Calculated properties

Q: What does r2SCAN give for tetragonal Nb$_{4}$BBi$_{2}$ in I4/m, No. 87?
A: The unscreened Drude plasma frequency ħω_p is 2.74 eV, the lowest principal unscreened plasma frequency is 2.53 eV, the lowest volume plasmon energy E$_{p}$ is 19.24 eV, the solar absorptance α$_{s}$ (opaque) is 45 %, the daylight transmission at 10 nm thickness is 19 % and the spectral width of the hyperbolic regime is 0.00 eV.

Task: estimate the r2SCAN result for hexagonal Zr$_{5}$AgSb$_{3}$ in P6$_{3}$/mcm, No. 193.
Answer: unscreened Drude plasma frequency ħω_p 2.72 eV, lowest principal unscreened plasma frequency 2.08 eV, lowest volume plasmon energy E$_{p}$ 17.05 eV, solar absorptance α$_{s}$ (opaque) 46 %, daylight transmission at 10 nm thickness 28 % and spectral width of the hyperbolic regime 0.00 eV

Q: What does r2SCAN give for Hf3NbPd2 in P4/mmm?
A: The unscreened Drude plasma frequency ħω_p is 4.77 eV, the lowest principal unscreened plasma frequency is 3.82 eV, the lowest volume plasmon energy E$_{p}$ is 12.21 eV, the plasmonic quality factor −ε$_{1}$/ε$_{2}$ at 633 nm is 0.67, the solar absorptance α$_{s}$ (opaque) is 37 % and the daylight transmission at 10 nm thickness is 34 %.

Q: What does r2SCAN give for Ta2NbIr3 in Imma?
A: The unscreened Drude plasma frequency ħω_p is 3.89 eV, the lowest principal unscreened plasma frequency is 3.04 eV, the lowest volume plasmon energy E$_{p}$ is 14.51 eV, the solar absorptance α$_{s}$ (opaque) is 41 %, the daylight transmission at 10 nm thickness is 18 % and the spectral width of the hyperbolic regime is 0.00 eV.

Q: What does r2SCAN give for YRh5P2 in Immm?
A: The unscreened Drude plasma frequency ħω_p is 3.60 eV, the lowest principal unscreened plasma frequency is 3.29 eV, the lowest volume plasmon energy E$_{p}$ is 17.41 eV, the plasmonic quality factor −ε$_{1}$/ε$_{2}$ at 633 nm is 0.13, the solar absorptance α$_{s}$ (opaque) is 41 % and the daylight transmission at 10 nm thickness is 22 %.

Q: What does r2SCAN give for BaPtGe2 in Cmcm?
A: The unscreened Drude plasma frequency ħω_p is 4.15 eV, the lowest principal unscreened plasma frequency is 2.33 eV, the lowest volume plasmon energy E$_{p}$ is 12.22 eV, the plasmonic quality factor −ε$_{1}$/ε$_{2}$ at 633 nm is 0.00, the solar absorptance α$_{s}$ (opaque) is 47 % and the daylight transmission at 10 nm thickness is 35 %.

Task: estimate the r2SCAN result for cubic Sc$_{6}$Ga$_{2}$ON in Fm$\bar{3}$m, No. 225.
Answer: unscreened Drude plasma frequency ħω_p 3.27 eV, lowest volume plasmon energy E$_{p}$ 0.70 eV, photon-energy span of the clear window above the plasmon 0.00 eV, plasmonic quality factor −ε$_{1}$/ε$_{2}$ at 633 nm 0.10, solar absorptance α$_{s}$ (opaque) 51 % and daylight transmission at 10 nm thickness 24 %

Q: What does r2SCAN give for orthorhombic Mo$_{5}$SiP$_{2}$ in Immm, No. 71?
A: The unscreened Drude plasma frequency ħω_p is 3.41 eV, the lowest principal unscreened plasma frequency is 2.36 eV, the lowest volume plasmon energy E$_{p}$ is 23.57 eV, the solar absorptance α$_{s}$ (opaque) is 43 %, the daylight transmission at 10 nm thickness is 21 % and the spectral width of the hyperbolic regime is 0.00 eV.

Q: What does r²SCAN+rVV10 give for monoclinic Zr$_{4}$PTe$_{4}$ in C2/m, No. 12?
A: The unscreened Drude plasma frequency ħω_p is 2.20 eV, the lowest principal unscreened plasma frequency is 0.76 eV, the lowest volume plasmon energy E$_{p}$ is 17.85 eV, the solar absorptance α$_{s}$ (opaque) is 55 %, the daylight transmission at 10 nm thickness is 25 % and the spectral width of the hyperbolic regime is 0.40 eV.

Task: estimate the r2SCAN result for Mg5NiAg6 in Immm.
Answer: unscreened Drude plasma frequency ħω_p 6.42 eV, lowest principal unscreened plasma frequency 6.07 eV, lowest volume plasmon energy E$_{p}$ 8.31 eV, plasmonic quality factor −ε$_{1}$/ε$_{2}$ at 633 nm 1.5, solar absorptance α$_{s}$ (opaque) 21 % and daylight transmission at 10 nm thickness 30 %

Q: What does r2SCAN give for rhombohedral Nb$_{2}$Rh$_{3}$In$_{2}$ in R$\bar{3}$m, No. 166?
A: The unscreened Drude plasma frequency ħω_p is 2.58 eV, the lowest principal unscreened plasma frequency is 2.44 eV, the lowest volume plasmon energy E$_{p}$ is 12.10 eV, the solar absorptance α$_{s}$ (opaque) is 47 %, the daylight transmission at 10 nm thickness is 23 % and the spectral width of the hyperbolic regime is 0.00 eV.

Q: What does r2SCAN give for Sr3Ni2Si3 in Cmcm?
A: The unscreened Drude plasma frequency ħω_p is 3.08 eV, the lowest principal unscreened plasma frequency is 1.50 eV, the lowest volume plasmon energy E$_{p}$ is 12.96 eV, the plasmonic quality factor −ε$_{1}$/ε$_{2}$ at 633 nm is 0.05, the solar absorptance α$_{s}$ (opaque) is 49 % and the daylight transmission at 10 nm thickness is 44 %.

Task: estimate the r2SCAN result for monoclinic ZrAgZn in C2/m, No. 12.
Answer: unscreened Drude plasma frequency ħω_p 3.71 eV, lowest principal unscreened plasma frequency 3.28 eV, lowest volume plasmon energy E$_{p}$ 13.07 eV, plasmonic quality factor −ε$_{1}$/ε$_{2}$ at 633 nm 0.18, solar absorptance α$_{s}$ (opaque) 41 % and daylight transmission at 10 nm thickness 25 %

Q: What does r2SCAN give for monoclinic CaMg$_{11}$Al in C2/m, No. 12?
A: The unscreened Drude plasma frequency ħω_p is 4.70 eV, the lowest principal unscreened plasma frequency is 4.45 eV, the lowest volume plasmon energy E$_{p}$ is 10.93 eV, the plasmonic quality factor −ε$_{1}$/ε$_{2}$ at 633 nm is 1.8, the solar absorptance α$_{s}$ (opaque) is 17 % and the daylight transmission at 10 nm thickness is 22 %.

Q: What does r2SCAN give for tetragonal Y$_{2}$Pt$_{4}$In$_{3}$Sn in P$\bar{4}$m2, No. 115?
A: The unscreened Drude plasma frequency ħω_p is 3.97 eV, the lowest principal unscreened plasma frequency is 2.57 eV, the lowest volume plasmon energy E$_{p}$ is 12.95 eV, the plasmonic quality factor −ε$_{1}$/ε$_{2}$ at 633 nm is 0.27, the solar absorptance α$_{s}$ (opaque) is 42 % and the daylight transmission at 10 nm thickness is 32 %.

Task: estimate the r2SCAN result for monoclinic TiTaS$_{3}$ in P2$_{1}$/m, No. 11.
Answer: unscreened Drude plasma frequency ħω_p 2.52 eV, lowest principal unscreened plasma frequency 2.18 eV, lowest volume plasmon energy E$_{p}$ 21.65 eV, solar absorptance α$_{s}$ (opaque) 55 %, daylight transmission at 10 nm thickness 48 % and spectral width of the hyperbolic regime 0.00 eV